GGA-PBEsol gives ordered LiCaBr2.5Cl0.5 (#1) a cell volume per atom of 26 Å^3/atom.